Cl-covered Si(111), reaction GeCl2(g) + Cl* → GeCl3* (insertion in a surface bond) at a surface Si atom, 1.15 nm² cell by rev-vdW-DF2//r²SCAN+rVV10 (remark: not checked against measurements) → adsorption energy before reaction (negative if bound) -0.30 eV, reaction energy (from the separated reactants to the product) 0.58 eV
alpha-cristobalite SiO₂ (101) surface, single silanol coverage 4.9 /nm², reaction O-Sn(NMe2)3* + NH3 → O-Sn(NH2)(NMe2)2* + HNMe2 (co-reactant's ligand exchange; following O-H* + Sn(NMe2)4 → O-Sn(NMe2)3* + HNMe2; the grafted Sn is bonded to one O of the surface), surface cell area 1.63 nm² by rev-vdW-DF2//r²SCAN+rVV10 (remark: not checked against measurements) → adsorption energy before reaction (negative if bound) -0.71 eV, reaction energy (from the separated reactants to the separated products) 0.07 eV, reaction energy (from the separated reactants to the separated products, at the best site found) -0.04 eV, reaction energy (from the separated reactants to the adsorbed products, before desorption) -0.70 eV, desorption energy of the gaseous product 0.77 eV